Computed values

We ran r²SCAN on HSE06 geometries on the V(N)-H(i) complex in h-BN (P6_3/mmc) (at the measured lattice, charge -1, spin 1/2, about Cs symmetry, nucleus: B with 3 N at 1.42 to 1.46 Å, 2.62 Å from the atom with the most spin, mean of 2 alike) and found that its ¹¹B nuclear quadrupole coupling eQV_zz/h is 3.62 MHz and its Voronoi spin population of the atom is 0.020 electrons.

When the dissociation of adsorbed MoNCl3 into adsorbed MoCl3 and N on Mo/N-terminated β-Mo2N(001) is calculated with harmonic transition-state theory on r²SCAN+rVV10//rev-vdW-DF2 (remark: the same calculation in rev-vdW-DF2 missed its lab check on barriers; a lower path, on which other bonds change too, may exist; a much lower path may exist), the log10 k_fwd (s⁻¹) at 200 °C is -4.8, the log10 k_fwd (s⁻¹) at 300 °C is -1.6, the log10 k_fwd (s⁻¹) at 400 °C is 0.6 and the lg(k_rev/s⁻¹) at 300 °C, site-normalised, unit coverages is 2.1.

We ran transition-state theory on r²SCAN+rVV10 on the reaction O-H* + MoO2(acac)2 → O-MoO2(acac)* + Hacac (MoO2(acac)2 = bis(acetylacetonato)dioxomolybdenum) on OH-terminated amorphous TiO2 (4.1 OH nm⁻²) (1.46 nm² supercell, gas pressure 10 Pa) (remark: this method missed its lab check on sticking probabilities; a lower path may exist; a lower, reacted state exists; one patch of a glass that a learned potential made; the saddle may be that of another motion; with estimated vibrations) and found that its Arrhenius activation energy E_a with the adsorbed state as initial state, T = 250 °C is 0.88 eV, its log10 of the frequency factor for reaction of the adsorbed molecule in s⁻¹ at 250 °C is 12.9, its base-10 logarithm of the unimolecular rate constant from the adsorbed state in s⁻¹ at 250 °C is 4.5, its log10 of the back-reaction rate constant in s⁻¹ at 250 °C is 5.5 and its base-10 logarithm of the reactive sticking coefficient, 250 °C is -0.2.

When an isolated pair of neutral Kr and Cd atoms (lowest electronic state found, positive if the Cd end is positive) is calculated with scalar-relativistic r²SCAN, the dipole moment at R = 0.7 Å is -4.09 D, the dipole moment at R = 0.8 Å is -3.03 D, the dipole moment at R = 0.9 Å is -2.63 D, the dipole moment at R = 1 Å is -2.84 D, the dipole moment at R = 1.1 Å is -3.21 D and the dipole moment at R = 1.2 Å is -3.60 D.

We ran transition-state theory with Eckart tunneling on ωB97M-V//ωB97X-D3(BJ) on the homogeneous gas-phase silylation step WCl5 + SiH2Cl2 → W(SiHCl2)Cl4 + HCl (remark: not checked against measurements; strong spin-orbit coupling is left out) and found that its log10 P_rxn (per collision, T = 100 °C, high-pressure limit) is -23.1, its log10 P_rxn (per collision, T = 200 °C, high-pressure limit) is -19.3, its log10 P_rxn (per collision, T = 300 °C, high-pressure limit) is -16.8 and its log10 P_rxn (per collision, T = 400 °C, high-pressure limit) is -15.0.

When Ru(Al) in α-Al2O3 (ground-state configuration in each charge state) is calculated with HSE06 (remark: the supercell may bias an open shell's anisotropy; not checked against measurements), the (+1/0) charge transition level above the VBM at -1.5% hydrostatic volume change is 2.720 eV, the (+1/0) charge transition level above the VBM at +1.5% hydrostatic volume change is 2.705 eV, the defect level E(+1/0) − E_v, (001) biaxial strain of -2% is 2.673 eV, the defect level E(+1/0) − E_v, (001) biaxial strain of +2% is 2.528 eV, the CTL (+1/0) from the valence band edge at -1% strain, [100] uniaxial loading, most favourable orientation is 2.721 eV and the CTL (+1/0) from the valence band edge at +1% strain, [100] uniaxial loading, most favourable orientation is 2.689 eV.

When *RuH2(PF3) → *RuH2 + *PF3 on the Al-terminated (100) facet of RuAl is calculated with RPBE//rev-vdW-DF2 (remark: this method puts whole depositions too far uphill; an adsorbate has partly split), the energy of reaction with all species adsorbed separately is 0.39 eV.

When the reaction Ir(EtCp)(cod)* → Ir(cyclo[C(CHCH3)CHCHCHCH])(cod)* + H* on Ir(111) precovered with 1.2 (EtCp) per nm² (1.61 nm² cell, cod: 1,5-cyclooctadiene) is calculated with optB88-vdW//rev-vdW-DF2 (remark: the same calculation in rev-vdW-DF2 missed its lab check on clean surfaces' barriers; the barrier may be too high, as the path starts above the reactants' lowest state; any barrier to entering the layer is left out), the E_TS relative to the gas-phase reactant is -0.49 eV.